DFT results

HSE06@PBE gives CsRbSe₃ [Cmc2₁] a theoretical energy gap of 1.32 eV.

rev-vdW-DF2 gives a nanosheet of paralaurionite (HPbOCl) (2 layers) an electron affinity χ of 3.18 eV.

PBEsol predicts that the (11-20) surface of Mg2SSe [P3m1] (4.1 Å film) has a theoretical lowest direct bandgap of 3.037 eV.

MS2 gives a nanosheet of Bi₂BrICl₄ (remark: doubtful: it includes the strain energy of another functional's geometry) a formation energy from the elements of -0.90 eV atom⁻¹.